First-principles data

At the DFT-PBEsol level, orthorhombic GaMgPdPt (Pmmm) shows a frequency of the lowest Γ-point optical mode (negative values denote imaginary frequencies) of 95.17 1/cm, an electron-phonon coupling constant λ of 0.403 and an electronic mean free path at room temperature of 16.91 nm. According to HSEsol, trigonal HfPtSe3Te (P3m1) (+1.5% equibiaxial strain in (0001)) has a calculated minimum vertical band gap of 1.051 eV. At the PET-OMat-S (machine-learned potential) level, In8Bi3P5 (I-4m2) (remark: metallic, and in good metals electrons carry most of the heat; the lattice part leaves out scattering by electrons, so may be too high) shows an orientation-averaged phonon thermal conductivity at room temperature of 2.579 W m-1 K-1, a lattice thermal conductivity perpendicular to the c axis at room temperature of 2.449 W m-1 K-1, a c-axis component of the lattice thermal conductivity tensor at room temperature of 2.840 W m-1 K-1 and a directionally averaged lattice thermal conductivity at room temperature without isotope scattering of 2.582 W m-1 K-1. At the r²SCAN+rVV10 level, B2 MnPd (Pm-3m) (+2% equibiaxial strain in (110)) (remark: not the ground state) shows a net magnetization of 2.30 μB/atom. At the DFT-HSE06 level, Ta5Zn (P-62m) shows a density of states N(E) averaged over approximately E_F ± 0.2 eV of 1.050 states/eV per atom. According to PET-OMat-S (machine-learned potential), InGa2Al2P5 (I-4m2) (remark: without LO-TO splitting) has an ω_max(Γ) of 443 1/cm. At the DFT-PBEsol level, hexagonal B6Sc2Ti (P6/mmm) shows a density of states N(E) averaged over approximately E_F ± 0.2 eV of 0.269 states/eV per atom, a modulus of rigidity (Hill average) of 226.4 GPa, a Hill Young's modulus E_H of 505.5 GPa, an elastic stiffness constant C11 of 568.0 GPa, an elastic stiffness constant C12 of 51.00 GPa and an elastic stiffness constant C13 of 86.31 GPa. At the PBEsol+DMFT level, hexagonal Ga2PtRhTi2 (P-6m2) shows a calculated E_gap of 0.00 eV. At the DFT-HSE06 level, monoclinic CaO8P2Sn (C2/m) shows a heat of formation of -2.44 eV atom⁻¹. According to DFT-PBEsol, rhombohedral Al2As4Ga5Sb3 (R3m) has an elastic stiffness constant C44 of 31.11 GPa, a Poisson's ratio ν_H in the Hill approximation of 0.261, an estimated Vickers hardness (empirical correlation) of 5.156 GPa, a longitudinal acoustic velocity (polycrystalline average) of 4.593 km/s, a S-wave velocity of the polycrystalline material of 2.611 km/s and a Debye temperature from elastic wave velocities of 294.4 K. At the DFT-PBEsol level, MgPtCuGa (F-43m) shows a density of states N(E) averaged over approximately E_F ± 0.2 eV of 0.299 states/eV per atom, a mean Fermi velocity ⟨v_F⟩ of 10.65 10⁵ m/s, a modulus of rigidity (Hill average) of 28.54 GPa, a Hill Young's modulus E_H of 79.98 GPa, an elastic stiffness constant C11 of 142.1 GPa and an elastic stiffness constant C12 of 131.1 GPa. At the DFT-PBEsol level, tetragonal AuCMnSc2 (P4/mmm) (P = 6 GPa) (remark: not the ground state) shows a net magnetization of 0.00 μB/atom.